Calculated properties

We ran RPBE at r²SCAN's lattice on the Si-Sn pair (Si_Hf–Sn_Hf) in monoclinic hafnium dioxide (charge 0, C1 symmetry, local vibrational mode: the highest of 3, mainly a stretch of O-Si) (remark: its lab check passed, but had no case like this) and found that its vibrational frequency in the harmonic approximation is 826 1/cm.
When the C-F pair (C_Si–F_C) in 4H-carborundum (4H polytype, charge -1, Cs symmetry, local vibrational mode: the only one, mostly of atoms other than the defect's C and F, in a phonon gap) is calculated with RPBE at r²SCAN's lattice (remark: its lab check passed, but had no case like this), the vibrational frequency in the harmonic approximation is 726 1/cm.
We ran HSE06 hybrid DFT on interstitial H in 2H-MoS2 (P63/mmc) (2H polytype, at the measured lattice, charge -1, Cs symmetry, local vibrational mode: the highest of 3, mainly a stretch of S-H) (remark: rough, as the stretch pulls hard on its neighbours) and found that its vibrational frequency in the harmonic approximation is 1987 1/cm.
When gaseous NH2Cl (name: chloroamine) is calculated with ωB97X-D3(BJ), the harmonic vibrational frequency of mode 1 of 6 (ascending order) is 743 1/cm, the harmonic vibrational frequency of mode 2 of 6 (ascending order) is 1058 1/cm, the harmonic vibrational frequency of mode 3 of 6 (ascending order) is 1214 1/cm, the harmonic vibrational frequency of mode 4 of 6 (ascending order) is 1621 1/cm, the harmonic vibrational frequency of mode 5 of 6 (ascending order) is 3505 1/cm and the harmonic vibrational frequency of mode 6 of 6 (ascending order) is 3596 1/cm.
We ran r²SCAN+rVV10 on the band of the bend of SiH bonded to three Si (8 modes per cell) at the reacting site before the step Si-H* + RuCp2 → Si-Ru(C5H5)* + CpH on H-passivated Si(100)-2×1 surface made up of H–Si–Si–H dimers (A_cell = 1.2 nm²) and found that its harmonic vibrational frequency (intensity-weighted average) is 617 1/cm and its harmonic band position after H → D exchange is 456 1/cm.
When the band of the twist of CH2 bonded to C and N (3 modes per cell) at the reacting site after the step N-H* + Hf(NEtMe)4 → N-Hf(NEtMe)3* + HNEtMe on low-cristobalite SiO2(101) (NH2 coverage: 4.9 nm⁻²) (A_cell = 1.6 nm²) is calculated with r²SCAN+rVV10 (remark: such values missed their lab check in r2SCAN+rVV10; one of several forms of this termination; the product may have lower forms), the harmonic vibrational frequency (intensity-weighted average) is 1324 1/cm.
When the band of the rock of CH3 bonded to Si (the 3rd highest in wavenumber of 3 such; 2 modes per cell) at the reacting site after the step N-H* + SiMe3Cl → N-SiMe2Cl* + CH4 on β-Si3N4(0001) with 6.0 NH2 and 6.0 NH per nm² (1.5 nm² cell) is calculated with rev-vdW-DF2 (remark: such values missed their lab check in r2SCAN+rVV10; the product may have lower forms), the harmonic vibrational frequency (intensity-weighted average) is 690 1/cm.
When gaseous Mo(OH)⁻ (quintet, anion of: hydroxomolybdenum) is calculated with ωB97X-D3(BJ), the harmonic vibrational frequency of mode 1 of 3 (ascending order) is 559 1/cm, the harmonic vibrational frequency of mode 2 of 3 (ascending order) is 658 1/cm and the harmonic vibrational frequency of mode 3 of 3 (ascending order) is 3828 1/cm.